DFT results

Q: What does r²SCAN-D4/SMD//B3LYP-D4 give for the breaking of the silicon–silicon bond in SiH2(OH)-Si(GeH3)3 (a molecular model of SiGe) by the F⁻ ion in water (3 further explicit waters, etchant at 1 mol/L, associative path) (remark: this method missed its lab check)?
A: The Gibbs energy of activation at 25 °C taken as the largest increase from the reactants or any preceding minimum is 37.9 kJ/mol and the per-bond log10 TST rate (rate in s⁻¹) for 1 M etchant at T = 25 °C is 6.1.